1. Zn$_{3}$Cu$_{4}$Ni (space group Immm, no. 71): r²SCAN nearest neighbours (Cu–Zn) 2.51 Å, nearest neighbours (Ni–Zn) 2.54 Å